Calculated properties

We ran r2SCAN molecular dynamics on the recoil ejection of AlF from the surface of clean Al(111) + 21.8 F/nm² (outward-normal kick to the whole AlF group incl. shared ligands, 3 Al-Al, 5 Al-F and 1 F-Al bonds to the surface, Al 1.01 Å below the highest atom, 0.83 nm² cell, 0 K, single trajectory at 12.74 eV recoil, departing fragment = kicked atoms plus ligands still attached, minus any that broke away) and found that its magnetic moment within the departing fragment's atomic spheres (at 7.55 fs) is 0.00 μB, its magnetic moment within the departing fragment's atomic spheres (at 16.08 fs) is 0.00 μB, its magnetic moment within the departing fragment's atomic spheres (at 25.89 fs) is 0.00 μB, its magnetic moment within the departing fragment's atomic spheres (at 37.77 fs) is 0.00 μB, its magnetic moment within the departing fragment's atomic spheres (at 51.24 fs) is 0.00 μB and its magnetic moment within the departing fragment's atomic spheres (at 67.04 fs) is 0.00 μB.
We ran ωB97M-V/C-PCM//B3LYP-D4 on the aqueous oxidation of the Si-As bond of SiF3-AsH2 (a cluster model of arsenic-doped silicon) by HO2⁻ (1 M etchant, +3 explicit H2O, multi-step oxidation) (remark: this method missed its lab check; no saddle was found, so a constrained structure stands in for it; in ωB97M-V/SMD it lies below a neighboring minimum, so is no barrier from that side) and found that its Gibbs energy of the first transition state relative to the separated reactants (Si-O forms, 25 °C) is 27.7 kJ/mol.
We ran LAK on r2SCAN geometries on a Ga atom (bonded to 5 O; to 4 O without the defect; 3.73 Å from the defect) at an O vacancy with one H 2.9 Å away (charge -1; as H on metal; the missing O was bonded to 2 In and 2 Ga; the metals nearest to the vacant site are Zn at 0.9 Å, In at 2.2 Å, In at 2.4 Å, Ga at 2.6 Å and Zn at 3.4 Å) in a-InGaZnO (In:Ga:Zn = 2:3:1) (remark: such values missed their lab check; a learned potential made the glass; metals trap two of the electrons, and in HSE06 such forms are almost never as stable as charge +1) and found that its quadrupole coupling C_Q of ⁷¹Ga is 17.5 MHz.
We ran DFT (r2SCAN) on an O atom (bonded to 3 Ga; 3.47 Å from the defect) at an O vacancy holding one H (charge +1; as H on metal; the missing O was bonded to 3 Ga; nearest metals Ga at 1.7 Å, Ga at 2.7 Å, Ga at 2.8 Å, Ga at 3.1 Å and Ga at 3.4 Å) in amorphous Ga-Zn mixed oxide with a molar Ga-to-Zn ratio of 5:1 (remark: not checked against measurements; a learned potential made the glass; without the cell's charged background, about 0.2 eV higher per unit of positive charge; with the core hole its sign may differ) and found that its initial-state O 1s binding-energy shift (relative to its element's mean in the defect-free film) is 0.00 eV and its initial-state O 1s binding-energy shift (relative to the same atom without the defect) is -0.03 eV.
When V_In close to the interface of HfO₂ and In-terminated InAs(001) ((2 As, 3 O)-coordinated site in InAs, d = 0.2 Å from interface 2, lower cation-terminated (001) face in contact with HfO₂) is calculated with hybrid DFT (HSE06) (remark: one site in one model; one charge is only metastable; includes a wider rearrangement of the stack; the defect moves or rebonds away from this site; not converged with the cell's size; this method missed its lab check), the vertical level above valence band of InAs (charge -2 to -3) is 0.89 eV, the relaxation energy after the vertical transition (charge -2 to -3) is 0.20 eV, the vertical level above valence band of InAs (charge -3 to -2) is 0.41 eV, the relaxation energy after the vertical transition (charge -3 to -2) is 0.28 eV and the mass-weighted displacement ΔQ between the charge states (-2/-3) is 6.0 amu^½ Å.
When Co replacing La (Co_La) in A-type lanthanum(III) oxide (charge +1, spin 5/2, about C3v symmetry, nucleus: O with 1 Co at 1.84 Å and 3 La at 2.40 Å, 1.84 Å from the atom with the most spin) is calculated with hybrid DFT (HSE06), the net p spin on the atom (in its PAW sphere) is 0.294 electrons.
We ran DFT (r2SCAN) on substitutional C on the Si site near the SiO₂/4H-SiC(11̄00) interface (0.3 Å into the 4H-SiC from interface 2, at a site bonded to 3 C + 1 O, Fermi level at the VBM of 4H-SiC, against graphite and Si) (remark: one site in one model; not checked against measurements) and found that its formation energy (charge +1) is 5.35 eV, its formation energy (charge 0) is 5.28 eV, its formation energy (charge -1) is 8.24 eV and its formation energy (charge -2) is 11.37 eV.
We ran DFT (r2SCAN) on an O atom (bonded to 1 In, 1 Ga and 1 Zn; 2.83 Å from the defect) at an O vacancy holding one H (charge +1; as H on metal; the missing O was bonded to 1 In, 1 Ga and 1 Zn; nearest metals Ga at 1.9 Å, Zn at 2.2 Å, Zn at 2.7 Å, In at 3.0 Å and Ga at 3.7 Å) in a-InGaZnO (In:Ga:Zn = 2:1:2) (remark: not checked against measurements; a learned potential made the glass; without the cell's charged background, about 0.2 eV higher per unit of positive charge; with the core hole its sign may differ) and found that its initial-state O 1s binding-energy shift (relative to its element's mean in the defect-free film) is 0.21 eV and its initial-state O 1s binding-energy shift (relative to the same atom without the defect) is 0.14 eV.
When the reaction Hf-O + H2S → Hf-SH + H-O of one molecule with one Hf-O bond in non-crystalline HfO₂ (for one 2.12 Å Hf–O bond chosen for its low-energy transition state, attacked Hf coordinated by 7 O, leaving O by 3 Hf, Hf–O–Hf angles 103° and 141° to that bond) is calculated with r2SCAN+rVV10 (remark: a learned potential made the glass; other bonds change too; the attacked bond doesn't fully break; a higher saddle may lie on the way), the zero-point correction to the transition-state energy (relative to the free gas and the empty glass) is 0.04 eV.
When Hf on Si's site near the interface of monoclinic HfO2(001) on amorphous SiO2 (2.6 Å into the amorphous SiO2 from interface 2, at a site bonded to 4 O) is calculated with DFT (r2SCAN) (remark: one site in one model; includes a wider rearrangement of the stack; involves a charge at which the stack's own anions bond to each other; its depth differs with its charge; the same calculation in HSE06 missed its lab check), the transition level above valence band of monoclinic HfO2 (+2/0) is 0.66 eV.
When the reaction O-H* + AlCl3 → O-AlCl2* + HCl (first ligand exchange) on hydroxylated anatase TiO₂(001) surface with a terminal OH density of 4.7 nm⁻² (1.28 nm² simulation cell) is calculated with ωB97M-V//r2SCAN+rVV10 (remark: r2SCAN+rVV10 missed its lab check on barriers), the activation barrier (from the adsorbed state) is 1.00 eV, the transition-state energy (relative to the separated reactants) is -1.20 eV and the reverse barrier (largest rise from a minimum to a saddle) is 0.76 eV.
We ran HSE06 on r2SCAN geometries on an In atom (neighbours O at 2.13, 2.16, 2.18 and 2.19 Å; H at 1.78 Å; nearest metal Zn at 3.13 Å; 1.78 Å from the defect) at interstitial H (charge -1; as H on metal; nearest metals In at 1.8 Å, Zn at 2.5 Å, Ga at 2.9 Å, In at 3.1 Å and Ga at 3.1 Å) in amorphous InGaZnO4 (cooled at 3 K/ps) (remark: such values missed their lab check, which had only other elements; a learned potential made the glass; usually not the lowest form at this charge; includes a lasting rearrangement of the glass; the sign means little, as η is near 1) and found that its quadrupole coupling C_Q of ¹¹⁵In is 407 MHz and its field-gradient asymmetry η is 0.94.
When a Cl atom (no bond to the surface; accepting 3 H bonds from O) of reacted SiMe3Cl (split into C3H9Si (on O) and Cl (with no bond to the surface)) on amorphous Ta2O5 with 4.7 OH per nm² (coverage 0.79 per nm²) is calculated with HSE06 ΔSCF on r2SCAN+rVV10 geometries (remark: its lab check passed, but had no case like this; one small patch, and a learned potential made the glass; the surface is metastable, as it has a lower form; other products may be lower), the core-level Cl 2p3/2 binding energy (from the vacuum level of the adsorbate-free surface, calibrated to one measured line) is 201.99 eV.
When the reaction HN(CH3)2* → N(CH3)2* + H* on Al-terminated γ-TiAl(110) precovered with 8.8 C per nm² (periodic surface cell of 1.37 square nanometres) is calculated with harmonic transition-state theory on optB88-vdW//rev-vdW-DF2 (remark: the same calculation in rev-vdW-DF2 missed its lab check on clean surfaces' barriers; the layer has a lower arrangement that the search missed; the surface itself rearranges; counts from the reactant's rearranged layer; may include a further rebuilding of the surface; the layer is metastable; any barrier to entering the layer is left out), the log10 of the reaction probability per collision from the gas (300 °C, if the layer doesn't block it) is 0.0.
When O replacing P complexed with an In monovacancy (O_P–V_In) in indium monophosphide (charge -1, spin 1/2, about Cs symmetry, nucleus: In with 4 P at 2.55 to 2.57 Å, 2.55 Å from the atom with the most spin) is calculated with hybrid DFT (HSE06) (remark: the isotropic part lacks core polarization), the principal ¹¹⁵In hyperfine value (smallest in size) is -98.0 MHz, the principal ¹¹⁵In hyperfine value (middle in size) is -98.9 MHz and the principal ¹¹⁵In hyperfine value (largest in size) is -103 MHz.
When O-vacancy defect in an a-In-Zn-O film composition of In:Zn = 1:3 (atomic) (avg. over sites) is calculated with HISS (remark: a learned potential made the glass; not checked against measurements; leaves out sites that trap nothing, so probably too deep for the whole film; some of its traps are shallow in r2SCAN, and may ionise in a larger cell), the transition level below conduction band (+2/0) is -0.07 eV and the transition level below conduction band (+2/0, after any downhill hop at each charge) is -0.19 eV.